Simulation summary

bare (110)-oriented tantalum surface, surface Ta atom (bonded to 10 Ta, and to Cl of the adsorbate; 0.1 Å above the adsorbate-free surface's top heavy atom; one of 4 alike) beside reacted BCl3 (split into BCl (on Ta) and 2 × Cl (on Ta)), surface coverage 0.81 nm⁻²
functional: r²SCAN on r²SCAN+rVV10 geometries
remark: other products may be lower
Ta Bader charge (ground state): 0.08 e
Bader charge on Ta in the core-hole state, including the charge of the hole: -0.59 e
CLS_max − CLS_min for Ta 4f7/2 over like atoms (initial state): 0.10 eV